Within RPBE, GeO2 in Fm-3m is found to have a density of states within about 0.2 eV of the Fermi energy of 0.017 states/eV per atom.
Pd₃Cu₃Sn₂ in R3m was studied in DFT (PBEsol), where its density of states within about 0.2 eV of the Fermi energy equals 0.347 states/eV per atom.
Within DFT (PBEsol), Li₂NbSe₂ in P4̄m2 (+2.4% (001) biaxial strain) is found to have a density of states within about 0.2 eV of the Fermi energy of 0.776 states/eV per atom, an elastic strain energy of 3.860 meV per atom and an average in-plane stress (σxx + σyy)/2 (tensile > 0) of 1.407 GPa.
Within DFT (PBEsol), PtNi₃SiGe₃ in Pm is found to have a density of states within about 0.2 eV of the Fermi energy of 0.309 states/eV per atom.